Calculated properties

formula  symmetry  system  experiment  functional  work function [eV]
NiAuSn2  Pmmn  (100) surface, 7.7 Å film  -  SCAN+rVV10  4.54
CrB2  R-3m  (11-20) surface, 4.3 Å film  CrB2 (P6/mmm): work function = 3.1 eV (thermionic emission)  PBEsol  5.22
InGaBi2  -  thin (110)-oriented layer, ~13 Å thick, indexed on the ordered crystal's axes  -  PBEsol  4.06
Ti2Al5  C2/m  (100) surface, 17.0 Å film  -  LDA  3.97
NbPd2(110)  I4/mmm, no. 139  11.8 Å thick film  -  SCAN+rVV10  4.84
TiPdP  -  (001) film, about 11 Å thick (on the ordered crystal's own axes), with Zr for the outermost Ti  -  r²SCAN  3.45
Y3Co(100)  Pnma, no. 62  3.4 Å thick film  -  HSE06  2.69
SrMgPd4Sn2  R-3m  (11-20) surface, 6.8 Å film  -  r2SCAN+D3(BJ)-ATM  3.92
Ti4BiN2S(11-20)  P-6m2, no. 187  6.4 Å thick film  -  r2SCAN+SOC  3.77
Pd8Te  I4/mmm  (110) surface, 11.7 Å film  -  HISS  4.99
CaLa2Pd2(100)  P4/mbm, no. 127  11.9 Å thick film  -  r²SCAN  2.73
La2AlSi  P21/m  (100) surface, 11.7 Å film  -  HISS  3.57
MgScPt  Pnma  (001) surface, 16.5 Å film  -  HISS  3.31
MoIr(110)  P4/mmm, no. 123  5.8 Å thick film  -  SCAN+rVV10  4.83
YCoAl2  Cmcm  (001) surface, 7.0 Å film  -  r²SCAN  4.01
Ni2TeSe3  -  neutral Ni vacancy (next to 4 Se and 2 Te) in a sheet, 36-atom cell  -  r²SCAN  4.94